According to BLYP+D3, Cd2ZnTe3 (No. 8) (uniaxially strained by -0.5% along [001]) has a theoretical lowest direct band-gap energy E_dir of 0.613 eV.
In experiments on unstrained In2S3 (β, I41/amd), the smallest direct gap is 2.03 eV (300 K, optical). According to DFT (PBEsol), corundum-type indium sulfide ((11-20) in-plane biaxial strain of +3%) has a theoretical lowest direct band-gap energy E_dir of 0.435 eV.